r²SCAN gives orthorhombic Ru2Al4Si(211) surface [Pnma, No. 62] a surface energy of 1.5 J/m².

r2SCAN+rVV10 gives PbZrO3 [R3c] a bulk modulus of 106 GPa. When PbZrO3 (orthorhombic perovskite, Pbam) is measured, the bulk modulus is 154 GPa.

r2SCAN+rVV10 gives monoclinic TiO(SeO3) [Pc, No. 7] an energy of formation of -2.0 eV per atom.

r²SCAN predicts that hexagonal ZrMnB4 [P6/mmm, No. 191] has a bulk modulus of 222 GPa.